DFT results

## RbTlO(100) (#129), 5.1 Å slab
HSE06@PBE results
electron affinity (EA): 2.33 eV

## MgTa2O6 (P42/mnm), (001) surface, 18.4 Å film
PBE0@PBE results
electron affinity (EA): 3.77 eV

## HfTa2O6 (P-3m1), (10-10) surface, 6.3 Å film
RPBE results
electron affinity (EA): 4.28 eV

## SnGe2SeTe2(11-20) (#156), 6.3 Å slab
PBE results
electron affinity (EA): 4.20 eV

## ordered SnS0.5Se1.5 (#6), 2D sheet, 1L
PBE+D3(BJ) results
remark: doubtful
electron affinity (EA): 5.31 eV

## Mg3Zn3SSe5(010) (#8), 6.2 Å slab
PBE results
electron affinity (EA): 3.59 eV

## alpha-lithium gallium oxide(11-20), 5.8 Å slab
PBEsol results
electron affinity (EA): 3.49 eV

## orthorhombic bismuth(III) selenide(001), 5.7 Å slab
HSE06@PBE results
electron affinity (EA): 4.40 eV

## SnScSbTe4, 2D sheet
optB88-vdW results
electron affinity (EA): 3.84 eV

## CaAl2Si2-type BaCd2As2(10-11), 6.9 Å slab
PBEsol results
electron affinity (EA): 3.63 eV

## hexagonal gallium(II) telluride, 2D sheet, 1L
LDA results
electron affinity (EA): 4.07 eV

## TiSnS4 (Imma), (110) surface, 7.5 Å film
PBE results
electron affinity (EA): 5.44 eV

## CaAlAs(11-20) (#156), 7.9 Å slab
r2SCAN results
electron affinity (EA): 2.86 eV

## SnSiO4 (I-4), (100) surface, 7.9 Å film
HSEsol results
electron affinity (EA): 4.95 eV

## Zn2SSe (Cm), (010) surface, 7.8 Å film
PBEsol results
electron affinity (EA): 3.60 eV

## CaMg2Sb2(0001) (#164), 7.6 Å slab
PBE results
electron affinity (EA): 2.57 eV